Computed values

monoclinic ordered SnS0.5Se1.5 (space group Pm, monoclinic), neutral tin antisite on the sulfur site, 24-atom supercell by PBE+D3(BJ) -> mean outward shift of the defect site's first shell of neighbours -0.014 Å, largest shift of a host atom 0.605 Å
Y6ScGaN8 (space group C2/m), neutral Ga-on-Y antisite (site 3 of 3), 32-atom cell by DFT-r2SCAN -> mean outward shift of the defect site's first shell of neighbours -0.085 Å, largest shift of a host atom 0.588 Å
monoclinic ordered Sn0.25Ge0.375Si0.375 (space group Pm, monoclinic), neutral germanium antisite on the silicon site (next to 1 Ge and 3 Sn), 32-atom supercell by DFT-r2SCAN -> mean outward shift of the defect site's first shell of neighbours 0.033 Å, largest shift of a host atom 0.036 Å
rhombohedral CoNi3Pd4 (space group R-3m, rhombohedral), neutral nickel antisite on the cobalt site, 32-atom supercell by DFT-PBEsol -> mean outward shift of the defect site's first shell of neighbours 0.008 Å, largest shift of a host atom 0.016 Å